Calculated properties

Crystal, Space group, Functional, Result
NaLiAc2O2Te2, "P4/nmm, tetragonal", r2SCAN+rVV10, ρ 6.65 g cm⁻³; energy relative to the most stable decomposition products 28 meV/atom; E_coh per atom 5.13 eV per atom
Mg3W2O10, "P-1, triclinic", r2SCAN+U, formation enthalpy -2.4 eV per atom